First-principles data

Formula, Symmetry, System, Method, Remark, Formation energy per atom [eV atom⁻¹], observed
monoclinic Hf2ZrTiSi4, Pm, -, WC, doubtful: it includes the strain energy of another functional's geometry, -0.88, -
hexagonal PtCu6Ga, P-6m2, -, PBEsol, -, -0.13, -
orthorhombic InAl3NSb3, Pmm2, -, SOGGA11, -, -0.02, -
cubic TlPbBr3, Pm-3m, -, HSE06, -, -0.95, -
CI3F3Si, C2/m, -, r2SCAN+D3(BJ), -, -1.21, -
Ag2CuGeSe2Te2, P1, -, PBEsol, -, -0.04, -
tetragonal Ge5C3, P-4m2, -, TPSS, doubtful: it includes the strain energy of another functional's geometry, 1.05, -
tetragonal W2RuPt9, P4/mmm, -, HSE06, -, -0.07, -
tetragonal ordered Hf0.5Ti0.5Pd2, P42/mmc, -, PET-OMat-S (machine-learned potential), -, -0.73, -
tetragonal Cs2RbIrF6, I4/m, -, PBEsol, -, -2.28, -
Ba2Zn7Al, P-4m2, -, r2SCAN+D3(BJ), doubtful: it includes the strain energy of another functional's geometry, -0.18, -
rhombohedral TaRh, R-3m, -, PET-MAD-S 1.6 (machine-learned potential), -, -0.29, -
tetragonal K5AgO2Te, P4/mmm, -, HSE06, -, -1.02, -
monoclinic C9H3F2NO2S, C2/c, -, rVV10, -, -0.35, -
rhombohedral Ru3Cu4, R3m, -, PET-OMat-S (machine-learned potential), -, 0.18, -
tetragonal V5Cr4, I4/mmm, -, SevenNet-0 (machine-learned potential), -, -0.11, -
Na2CdGeSe2Te2, Fmm2, -, HSE06, doubtful: it includes the strain energy of another functional's geometry, -0.65, -
tetragonal Sc5Au3, P4/mmm, -, PBEsol, -, -0.59, -
orthorhombic Nb3WCN2, Imm2, -, PET-OMAD-S (machine-learned potential), -, -0.81, -
Ti3MoAl2, Cmmm, -, r2SCAN, -, -0.41, -
GaAs, P2/m, -, PBEsol, -, 0.13, "GaAs (zincblende, F-43m): formation enthalpy = -74 kJ/mol"
Pb3SnTeSSe2, C2/m, -, MACE-MPA-0 (machine-learned potential), -, -0.47, -
tetragonal CaB2Se4, I4/m, -, RPA@r2SCAN, -, -0.73, -
tetragonal AgMnBi, P4/nmm, -, r2SCAN, doubtful: it includes the strain energy of another functional's geometry, 0.21, -
Sc3InSe3S3, R3, -, HSE06, -, -1.63, -
Sr2BiSbO2Te3, Cm, -, r2SCAN+rVV10, doubtful: it includes the strain energy of another functional's geometry, -1.55, -
monoclinic WSn3S2Se6, P2/m, -, LDA, doubtful: it includes the strain energy of another functional's geometry, -0.32, -
tetragonal EuNiSi3, I4mm, -, BEEF-vdW, doubtful: it includes the strain energy of another functional's geometry, -0.52, -
trigonal Pb3SrTa2Se9, P-3m1, -, r2SCAN, -, -0.72, -
trigonal Mo3TaSe8, P-3m1, -, rev-vdW-DF2, -, -0.53, -
cubic SrPtPb, P213, -, vdW-DF-cx, doubtful: it includes the strain energy of another functional's geometry, -0.54, -
triclinic GaAlSTeSe, P1, "P1 ordered phase, 43% dissimilar pairs", AM05, doubtful: it includes the strain energy of another functional's geometry, -0.58, -